DFT results

Compound, Space group, Method, L* (CIELAB colour), Redness (a*), CIE 1976 b* coordinate, "CIE 1976 a,b chroma"
Ca3Ag4Si4 (calcium silver silicide), Immm, DFT (r2SCAN), 71, 1, 4, 4